Nb6InSn (Pm-3); LDA; density of states within about 0.2 eV of the Fermi energy 1.543 states/eV per atom
Cu3AsS4 (Pc); r2SCAN; volumetric mass density 4.515 g cm⁻³; mean NN distance 2.250 Å; length of lattice vector a 6.323 Å; b 7.162 Å; c 6.902 Å; angle between the a and c axes of the conventional cell 112.0 °; vs observed: Cu3AsS4 (enargite, Pmn21): density = 4.45 g/cm³
Co3IrNi2 (P2/m); PBEsol; theoretical band gap 0.00 eV
HfZrTiNi4As3P (Pm); HSE06 (remark: doubtful: the average over energy may be far from the value at the Fermi level itself, and can even change the other way); density of states within about 0.4 eV of the Fermi energy 0.196 states/eV per atom
Mg4CdHgS6 (P1); r2SCAN; volume 23.6 Å³ per atom
Ru2NiSn3 (Cmmm); PET-OMat-S (machine-learned potential); GH 70.90 GPa; Hill Young's modulus EH 181.2 GPa; isotropic Poisson ratio (VRH) 0.278; longitudinal sound speed in the polycrystalline material 5.087 km/s; polycrystalline transverse sound velocity 2.820 km/s; θD from elastic constants 349.6 K
Ti3Fe8Al (P3m1); r2SCAN (remark: doubtful); heat of formation -0.21 eV per atom
Tl2ZnF4 (I4/mmm), -1% biaxial strain in the (001) plane; HSE06+BSE; median optical transition energy 6.533 eV
Hf3Zr2VN6 (P3m1); PBEsol; volume 11.1 Å³ per atom
YInRu2O7 (Imma); BLYP (remark: not the ground state); net spin moment 0.30 μB/atom
LuAl2 (P6/mmm); r2SCAN; heat of formation -0.51 eV per atom
HfNb2P (Cmcm), P = 20 GPa; PBEsol; volume 15.5 Å³ per atom
Ba2SnGeO6 (P4/mmm), +2.4% (001) biaxial strain, out-of-plane dimension fixed; optB86b-vdW; theoretical band gap 0.00 eV
Rh3Zn2Sb (P-3m1); LDA; theoretical band gap 0.00 eV
Fe2Co2Cu5Au3 (Cm), -1.5% (001) biaxial strain, out-of-plane dimension fixed; PBEsol; density of states within about 0.4 eV of the Fermi energy 0.637 states/eV per atom; near-EF spin polarization -51.51 %; maximum site-projected spin moment 2.733 Bohr magnetons; strain energy 7.219 meV atom⁻¹; ⟨σ∥⟩ (tension positive) -6.300 GPa
La3Cu2Sn4 (C2/m); HSE06; volume 26.6 Å³ per atom